| compound | symmetry | case | theory | remark | grain-interior phonon thermal conductivity parallel to a at 100 nm grain size [W m⁻¹ K⁻¹] | b-axis κph within one 100 nm crystallite [W m⁻¹ K⁻¹] | lattice thermal conductivity κL of an individual 100 nm crystallite along the c axis [W m⁻¹ K⁻¹] |
|---|---|---|---|---|---|---|---|
| CuAl2AsSe2 | I-4m2 | at 600 K | r2SCAN | - | 2.9 | 2.9 | 1.2 |
| K2LiAlH6 | R-3m | at 300 K | r2SCAN | - | 3.3 | 3.3 | 2.9 |
| LiFeGe2O6 | C2/c | at 600 K | r²SCAN+U | - | 2.0 | 2.1 | 3.3 |
| CuScZrS4 | Imma | at 300 K | r2SCAN | - | 2.9 | 2.7 | 2.4 |
| FeAuF6 | R-3 | at 300 K | r²SCAN+U | - | 4.0 | 4.0 | 5.6 |
| Ca5Ir3O12 | P-62m | at 300 K | r2SCAN | metallic, and in good metals electrons carry most of the heat; the lattice part leaves out scattering by electrons, so may be too high | 2.9 | 2.9 | 18 |
| SrGeSe2 | Pmc2_1 | at 300 K | r²SCAN+rVV10 | - | 2.5 | 1.9 | 1.2 |
| AgInTeSe | I212121 | at 300 K | r²SCAN+rVV10 | - | 0.56 | 0.61 | 0.53 |